Computed values

With rVV10, we obtain for a two-dimensional (2D) nanosheet of TiSnTaS$_{6}$ (No. 8) (1 layer) a formation energy from the elements of -0.92 eV/atom.